Calculated properties

| Compound | Space group | Case | Functional | Remark | Result |
|---|---|---|---|---|---|
| ion-pair production in the gas phase (e + TaO(OH) → Ta(OH)⁺ + O⁻ + e) | - | - | B2GP-PLYP-D3(BJ)//ωB97X-D3(BJ) | not checked against measurements; a ground state's spin is unsure | thermochemical reaction threshold ΔE(0 K) 13.72 eV |
| amorphous InGaZnO_x (In/Ga/Zn molar ratio 2/1/2) | - | 13 O atoms (those within 4 Å of the defect) at an O vacancy holding one H (charge +1; as H on metal; the missing O was bonded to 1 In, 1 Ga and 2 Zn; nearest metals Zn at 2.0 Å, Zn at 2.0 Å, Ga at 2.2 Å, In at 2.9 Å and Zn at 3.1 Å) | DFT (r2SCAN) | not checked against measurements; a learned potential made the glass; includes a lasting rearrangement of the glass; without the cell's charged background, about 0.2 eV higher per unit of positive charge | average O 1s XPS binding-energy shift (initial-state approximation, referenced to the same atoms without the defect) 0.17 eV |
| Pd(111) with adsorbed SiH4 and no other surface species or termination layer | - | coverage 0.95 per nm², reacted: split into SiH (on Pd) and 3 × H (on Pd), 3 Si-H bonds opened | r2SCAN+rVV10 | - | shortest adsorbate–surface Si–Pd distance 2.22 angstrom; shortest adsorbate–surface H–Pd distance 1.76 angstrom |
| one Zn atom on free-standing monolayer 1H-NbS2 with two S vacancies, one in each face and as close as they can be | - | where it lands, in a periodic sheet of 46 atoms | rev-vdW-DF2 | - | work function on the side with the atom 5.80 eV |
| indium gallium zinc oxide (InGaZnO4) | P2/m, #10 | W–H defect pair (W(In)–H(i)), with an ordered cation distribution, In sublattice site surrounded by 6 O at 2.19 Å on average, net spin moment 1 μB when the charge is +3 and 2 μB when it is +2 | DD-r2SCAN | the pair isn't bound at some charges | (2+/3+) defect level above the top of the valence band 2.83 eV; (2+/3+) defect level below the bottom of the conduction band 1.25 eV |
| intermetallic Al3Li | Pm-3m, #221 | Al excess of 0.2 at.% | RPBE + transition-state theory with r2SCAN vibrations | the same calculation in r2SCAN missed its lab check on diffusion in compounds; a lower path may exist | Arrhenius activation energy of the mass-transport diffusion coefficient of complete formula units (not a tracer coefficient) at 300 °C 1.60 eV; log10[Df.u. (cm² s⁻¹)] for net mass transport of complete formula units, not tracer diffusion, at 100 °C -22.2; log10[Df.u. (cm² s⁻¹)] for net mass transport of complete formula units, not tracer diffusion, at 300 °C -14.8; log10[Df.u. (cm² s⁻¹)] for net mass transport of complete formula units, not tracer diffusion, at 400 °C -12.7 |
| SiO2(101) (α-cristobalite, OSiMe3: 2.4 nm⁻², OH: 2.4 nm⁻²) | - | N atom (in C2H6N; bonded to 2 C, and to C of the surface) of reacted Sn(NMe2)4 (split into C4H12N2Sn (with no bond to the surface), C2H6N (on Si) and C3H9N (with CH3 from the slab, with no bond to the surface)), surface coverage 0.61 nm⁻² | r2SCAN ΔSCF on r2SCAN+rVV10 geometries | its lab check passed, but had no case like this; one of several forms of this termination; other products may be lower | N 1s core-level binding energy (CLBE, from the surface's pre-adsorption vacuum level, aligned to one measured peak) 404.46 eV |
| Al5Mo | R-3c | Mo vacancy | PBEsol + dilute-defect thermodynamics | the same calculation in r2SCAN missed its lab check on diffusion in compounds | apparent defect formation energy at 300 °C, stoichiometric composition 1.23 eV; apparent activation energy of defect formation at 300 °C for a 0.2 at.% Al excess 0.48 eV; apparent activation energy of defect formation at 300 °C for a 0.2 at.% Mo excess 3.07 eV |